Simulation summary

cyclo[CH2CH2CH2CHCH] adsorbed on Ni/Si-terminated NiSi(010) (axes b < a < c) / rev-vdW-DF2 / zero-point energy change on adsorption (ΔZPE): 0.03 eV / adsorbate net charge from Bader charge analysis: -1.19 e / adsorption-induced work function change at a coverage of one adsorbate per 1.16 nm²: -0.51 eV / maximum harmonic vibrational wavenumber of the adsorbate: 2996 cm^-1
4H-SiC (space group P63mc), Zr on Si's site, 4H polytype, charge 0, on the Si site with 4 C at 1.88 to 1.89 Å, atom: Si with 4 C at 1.88 to 1.93 Å, 4.9 Å from the defect / HSE06 ΔSCF on r2SCAN geometries (remark: such values missed their lab check; the frozen core may make Si's shifts 10 to 20% too large) / Si 2p XPS chemical shift vs. the equivalent site in the defect-free crystal: 0.15 eV / Si 2p XPS chemical shift vs. the mean of all silicon sites in the defect-free crystal: 0.13 eV